Simulation summary

calcium- and zirconium-codoped wurtzite AlN, with 16.7% and 16.7% of cation sites occupied, respectively, uniform switching path through layered-hexagonal, (0001) film, ε_biax = -1%, one quasirandom Al32Ca8Zr8N48 cell
functional: HSE06 on r2SCAN+rVV10 geometries
theoretical bandgap energy (at the transition state): 2.19 eV

monoclinic hafnium oxide, Os_Hf, charge +1, spin 3/2, about C1 symmetry, nucleus: Os with 6 O at 1.89 to 2.05 Å, part of the defect and with the most spin
functional: HSE06
remark: transition-metal guests' couplings missed their lab check; much of the isotropic part may be the PAW potential's error; the PAW potential made test molecules' isotropic parts too large; the orbital term is left out, and may be large; the isotropic part lacks core polarization; in a test radical the isotropic part was over 25% off the all-electron value
A_iso(¹⁸⁹Os): -305 MHz

rock salt magnesium oxide, V_Mg–F_O pair, charge +2, spin 3/2, about C2v symmetry, nucleus: O with 5 Mg at 2.14 to 2.25 Å, with the most spin, mean of 2 alike
functional: HSE06
remark: HSE06, which gave the structure, may spread the hole too far
net p-electron spin within the atom's projector augmented-wave sphere: 0.615 electrons

originally adsorbate-free amorphous Al2O3 following an uptake of 14.4 HCl per nm², 1.11 nm² surface cell
functional: r2SCAN+rVV10
remark: a rebuilt layer, which a real surface needn't reach; from a provisional projection; one patch of a glass that a learned potential made
mean Cl-Al ICOHP for added Cl bonded to 1 Al: -6.70 eV
mean ICOBI per Cl–Al bond, added Cl with 1 Al neighbors: 0.78

initially bare α-quartz SiO2(0001), closed by siloxane bridges, after replacing 7.0 O per nm² by S, 1.44 nm² cell
functional: r2SCAN+rVV10
q_Si from Bader analysis before modification, averaged over surface Si that will bond to 1 added S: 3.35 e
mean QTAIM (Bader) atomic charge of surface Si in the modified surface, 1 added S attached: 3.24 e
dbb(Si–O), mean over intact back bonds, before modification, surface Si bonded to 1 added S: 1.612 Å
mean Si–O back-bond length after modification, intact back bonds of surface Si bonded to 1 added S: 1.619 Å

As on the Si site at the Si-terminated NiSi2(111)/Si-terminated 3C-SiC(111) coincidence interface, area per solute 1.13 nm², supercell with 9:13 surface cells, rotation angle 13.9°, in-plane strains in SiC of 2.9% and 2.9%
functional: RPBE
remark: the same calculation in r2SCAN missed its lab check; an idealized interface, with no sites tried inside the SiC; the conductor would break within itself first
solute-induced change in the work of separation per solute atom in the Rice-Wang model, solute on the NiSi2 side after fracture (negative = embrittling): -0.53 eV

2H-WS2:I (P63/mmc, [I] = 3.7×10²⁰ cm⁻³, 1% of S sites), non-SOC calculation, bulk layered phase, ordered array of charge-neutral dopants, undoped lattice constants from r2SCAN+rVV10
functional: TASK on r2SCAN+rVV10 geometries
remark: not checked against measurements; its carriers are neither clearly free nor bound; the conduction band edge is ill-defined
shift of the lowest majority-spin component of the split CBM relative to the undoped CBM: -0.182 eV
share of spectral weight held by the lowest level resulting from the splitting of the majority-spin CBM: 43 %
energy shift upon doping of the second-lowest majority-spin level of the split conduction band minimum: 0.012 eV
spectral weight of the second-lowest CBM-derived level (majority spin): 31 %
doping-induced shift of the third-lowest level into which the conduction band edge splits, majority spin: 0.057 eV
spectral weight of the third-lowest level into which the conduction band edge splits, majority spin: 17 %

amorphous Al2O3 capacitor with W(110) electrodes and 6.2 excess O atoms per nm², O atom (bonded to 3 Al at 1.73 to 1.82 Å; 2.8 Å from the defect's centre; 3.3 Å into the amorphous Al2O3 from the electrode's outer plane) at N on O's site (1.2 Å outside the electrode's outer plane) in a stack
functional: r2SCAN ΔSCF
remark: atoms' shifts narrowly missed their lab check; one small model of the interface; the stack has a lower, rebuilt form; the shift's zero is unsure by a few tenths of an eV
O 1s binding energy shift with respect to the average in defect-free amorphous Al2O3 at 3–5.5 Å from the metal: -0.24 eV

CoAl [Pm-3m], randomly placed interstitial C atoms, 2.8 per 100 lattice sites, begun with parallel moments
functional: LDA on PBEsol geometries
density of states at the Fermi level: 0.61 states/(eV atom)

decomposition of adsorbed WCl to W and Cl adatoms on Si-terminated tetragonal-phase WSi2(112) already carrying 14.5 O adatoms per square nanometer, surface cell area 1.24 nm²
functional: harmonic transition-state theory on optB88-vdW//rev-vdW-DF2
remark: the same calculation in rev-vdW-DF2 missed its lab check on clean surfaces' barriers; the surface itself rearranges; the layer rearranges into a higher form than its reference, and a lower one may exist; an adsorbed state may be short-lived; the layer has a lower arrangement that the search missed; the barrier may be too high, as the path starts above the reactants' lowest state; may include a further rebuilding of the surface; no saddle, and the path may rise further
log10 of the reverse rate constant in s⁻¹ at 300 °C, per site at unit coverages: -4.9

short-circuited TiN(111)/Hf0.5Zr0.5O2(001)/TiN(111) capacitor with a polar Pca2_1 film and Ti-terminated electrodes, 8 cation planes thick, ordered alloy, rock-salt TiN strained to fit the film, single domain, polarization counted from cubic fluorite, with Ge in place of all the outermost cations at its top interface, polarized toward the top interface
functional: PBEsol with a finer k-mesh on r2SCAN+rVV10 geometries
remark: the same calculation in HSE06 missed its lab check; an interface reacted
electron Schottky barrier height with polarization pointing away from the interface: 0.84 eV
Schottky barrier for electrons ΦBn (P toward the contact): 1.53 eV
hole barrier Φh at the interface with negative bound polarization charge: 3.24 eV
depth of the valence-band maximum below the electrode Fermi level (P toward the interface): 2.55 eV

a 3-layer stack of MoSi2N4 in AbBcBbA CaAbAaC AbBcBbA stacking, sites lettered from the bottom, anions in capitals
functional: rev-vdW-DF2
remark: not checked against measurements; this method probably binds layers somewhat too strongly
layer-layer binding energy per vdW interface: 22.91 meV/Å^2